Calculations on the IrO₂/o-Hf₀.₅Zr₀.₅O₂/IrO₂ stack in short circuit ((001)-oriented Pca2_1 film, O-terminated (100) electrodes) (8 cation planes thick, ordered alloy, rutile IrO2 strained to fit the film, abrupt single-domain model, polarization counted from cubic fluorite, with 1/2 O removed and 1/2 F added for each outermost cation at its top interface, polarized away from the top interface, at the interface that the polarization points away from) with r2SCAN+rVV10 (remark: not checked against measurements; the film reconstructed here) yield a number of contacts per unit area between film Hf and electrode O atoms of 6.3 per nm², a shortest contact distance between film Hf and electrode O atoms of 2.07 Å, an average length of interfacial contacts between Hf atoms of the film and O atoms of the electrode of 2.30 Å, a number of contacts per unit area between film Zr and electrode O atoms of 5.0 per nm², a shortest contact distance between film Zr and electrode O atoms of 2.12 Å and an average length of interfacial contacts between Zr atoms of the film and O atoms of the electrode of 2.26 Å.